Simulation summary

[PBEsol on r2SCAN+rVV10 geometries] polar Pca2_1 Hf₀.₅Zr₀.₅O₂(001) slab between the (110) faces of two tungsten electrodes shorted together, 8 cation planes thick, ordered alloy, bcc W strained to fit the film, abrupt single-domain model, polarization counted from cubic fluorite, with Nb in place of all the outermost cations and 1/2 O added for each outermost cation at its top interface, polarized toward the top interface (remark: not checked against measurements): out-of-plane electric field in the film (negative if it opposes the polarization) = 0.7 MV/cm
[r2SCAN+rVV10] FE Hf₀.₅Zr₀.₅O₂(001) (Pca2_1) between Si-terminated CoSi₂(001) plates with no voltage across them, cation-ordered alloy, 8 cation planes thick, fluorite-structured CoSi₂ coherently strained to the film, sharp interfaces, no domain walls, polarization with respect to cubic fluorite (remark: not checked against measurements; the electrode is strained by up to 5.1%): out-of-plane electric field in the film (negative if it opposes the polarization) = -0.2 MV/cm
[LDA on r2SCAN+rVV10 geometries] short-circuited Ir(111)/Hf₀.₅Zr₀.₅O₂(111)/Ir(111) capacitor with the film in the ferroelectric Pca2_1 phase, 6 cation planes thick, ordered alloy, fcc Ir strained to fit the film, abrupt single-domain model, polarization counted from cubic fluorite, with 1 O removed for each outermost cation at its top interface, polarized away from the top interface (remark: not checked against measurements): out-of-plane electric field in the film (negative if it opposes the polarization) = 3.3 MV/cm